Calculated properties

r2SCAN predicts that CeZnGeO (#129) has an absorption of a small sphere in water (400 to 700 nm) of 19 μm²/μm³ and an absorption of a small sphere in water (700 to 1350 nm) of 5.9 μm²/μm³.
r2SCAN predicts that HfIrAl (P-62m) has an absorption of a small sphere in water (400 to 700 nm) of 11 μm²/μm³ and an absorption of a small sphere in water (700 to 1350 nm) of 7.1 μm²/μm³.
r2SCAN predicts that La2Rh4PdGe3 (P-4m2) has an absorption of a small sphere in water (400 to 700 nm) of 17 μm²/μm³ and an absorption of a small sphere in water (700 to 1350 nm) of 5.2 μm²/μm³.
r2SCAN predicts that Nb2AuN (#63) has an absorption of a small sphere in water (400 to 700 nm) of 12 μm²/μm³ and an absorption of a small sphere in water (700 to 1350 nm) of 4.2 μm²/μm³.
r²SCAN+rVV10 gives Sn3AsSCl (P21/m) an absorption of a small sphere in water (400 to 700 nm) of 11 μm²/μm³ and an absorption of a small sphere in water (700 to 1350 nm) of 2.1 μm²/μm³.
r2SCAN gives MgHfCo2 (#123) an absorption of a small sphere in water (400 to 700 nm) of 14 μm²/μm³ and an absorption of a small sphere in water (700 to 1350 nm) of 4.8 μm²/μm³.
r2SCAN gives AgZnGa3 (#63) an absorption of a small sphere in water (400 to 700 nm) of 6.4 μm²/μm³ and an absorption of a small sphere in water (700 to 1350 nm) of 2.3 μm²/μm³.
r2SCAN gives ordered Cu4Te0.5S2.5 (#216) an absorption of a small sphere in water (400 to 700 nm) of 12 μm²/μm³ and an absorption of a small sphere in water (700 to 1350 nm) of 24 μm²/μm³.
r2SCAN gives CaPd4Pt2 (#139) an absorption of a small sphere in water (400 to 700 nm) of 19 μm²/μm³ and an absorption of a small sphere in water (700 to 1350 nm) of 5.2 μm²/μm³.
r2SCAN gives Ag3Au2Zn2 (Immm) an absorption of a small sphere in water (400 to 700 nm) of 26 μm²/μm³ and an absorption of a small sphere in water (700 to 1350 nm) of 1.9 μm²/μm³.
r2SCAN predicts that HfZr2NiRh2Al3 (#38) has an absorption of a small sphere in water (400 to 700 nm) of 13 μm²/μm³ and an absorption of a small sphere in water (700 to 1350 nm) of 4.2 μm²/μm³.
r2SCAN predicts that Sc3RhPt2Ga3 (P-62m) has an absorption of a small sphere in water (400 to 700 nm) of 13 μm²/μm³ and an absorption of a small sphere in water (700 to 1350 nm) of 6.3 μm²/μm³.